LAK on r2SCAN geometries predicts that Si₃Ge:B (P-4m2, [B] = 1.9×10²⁰ cm⁻³, 0.521% of Si sites) (ordered alloy, neutral dopant array, 4 Si nearest neighbours, unrelaxed cell (undoped r2SCAN lattice), site symmetry -42m, SOC off) (remark: the same calculation in HSE06 missed its lab check; another form is close in energy, and other methods may prefer it) has a calculated change in the band gap on doping (between the host-like band edges) of -0.019 eV.
LAK on r2SCAN+rVV10 geometries gives 2H-MoTe₂:Se (P63/mmc, [Se] = 2.6×10²⁰ cm⁻³, 1% of Te sites) (layered crystal in bulk form, neutral dopant superlattice, r2SCAN+rVV10 cell parameters of the undoped host, SOC excluded) (remark: the same calculation in HSE06 missed its lab check) a calculated change in the band gap on doping (between the host-like band edges) of 0.001 eV.
r2SCAN gives Al-substituted InP (F-43m, 1.56% Al occupancy on the In site, 3.1×10²⁰ cm⁻³) (non-SOC calculation, ordered array of charge-neutral dopants, undoped r2SCAN+rVV10 cell parameters) (remark: the same calculation in HSE06 missed its lab check) a calculated change in the band gap on doping (between the host-like band edges) of 0.015 eV.
HSE06 on r2SCAN geometries gives GaAlAs2 (P-4m2) with Be on 6.25% of the Al sites (6.8×10²⁰ cm⁻³) (ordered alloy, periodic array of neutral dopants, at the undoped r2SCAN lattice, no spin-orbit coupling) (remark: this method missed its lab check) a calculated change in the band gap on doping (between the host-like band edges) of -0.064 eV.